{"formula": "KGdCr2O6", "sg": "P4/mmm", "xc": "DFT-PBE", "mean atomic volume [Å^3/atom]": 11.1}